{"compound": "alpha-quartz SiO2", "space_group": "P3221", "system": "B on Si's site next to C on O's site, charge 0, spin 1/2, about C1 symmetry, nucleus: Si with 3 O at 1.62 to 1.63 Å and 1 C at 1.85 Å, 1.85 Å from the atom with the most spin", "method": "DD-PBE0 on HSE06 geometries", "net spin on the atom (in its Voronoi cell) [electrons]": 0.029}
{"compound": "m-hafnium oxide", "system": "lanthanum substitutional on hafnium, charge +1, spin 1, about C1 symmetry, nucleus: Hf with 7 O at 2.02 to 2.29 Å, 3.92 Å from the atom with the most spin", "method": "DD-PBE0 on HSE06 geometries", "remark": "a lower, rearranged state exists", "net spin on the atom (in its Voronoi cell) [electrons]": 0.005}
{"compound": "diamond cubic silicon", "system": "complex formed by substitutional indium and iron in an interstitial position, charge 0, spin 3/2, about C2v symmetry, nucleus: Fe with 9 Si at 2.42 to 2.81 Å and 1 In at 2.74 Å, part of the defect and with the most spin", "method": "r2SCAN on HSE06 geometries", "net spin on the atom (in its Voronoi cell) [electrons]": 2.534}
{"compound": "4H-SiC", "space_group": "P63mc", "system": "interstitial B, 4H polytype, charge 0, spin 1/2, about Cs symmetry, nucleus: Si with 3 C at 1.86 to 1.89 Å and 1 B at 1.90 Å, 2.57 Å from the atom with the most spin", "method": "PBEsol on HSE06 geometries", "remark": "this charge is never the stable one", "net spin on the atom (in its Voronoi cell) [electrons]": 0.065}